{"compound": "RhMgAs", "space_group": "P4/nmm, no. 129", "method": "r2SCAN", "abs. cross section per particle volume (small sphere in water, 400–700 nm) [μm²/μm³]": 18, "abs. cross section per particle volume (small sphere in water, 700–1350 nm) [μm²/μm³]": 9.0}
{"compound": "TlInPo2", "space_group": "I4/mcm", "method": "r²SCAN+rVV10 shifted to the HSE06 gap", "static refractive index n(0)": 3.93, "electronic part of the relative permittivity (ε_el)": 15.4, "real part of the complex refractive index at 589 nm": 4.87, "optical anisotropy Δn in the long-wavelength limit": 0.144, "refractive-index anisotropy at 589 nm": 0.933, "direct absorption onset at α = 1 μm⁻¹ [eV]": 0.99}
{"compound": "Al3RuLa2", "space_group": "P63/mmc, no. 194", "method": "r2SCAN", "⟨V_Bader⟩(La) [Å3]": 22.4, "⟨V_Bader⟩(Ru) [Å3]": 28.7, "⟨V_Bader⟩(Al) [Å3]": 17.8}
{"compound": "ZrHgI2", "space_group": "R3m, no. 160", "method": "HSE06", "calculated minimum direct band gap [eV]": 1.65, "calculated band gap in the presence of spin-orbit coupling [eV]": 0.70, "calculated lowest direct energy gap with spin–orbit effects [eV]": 1.58}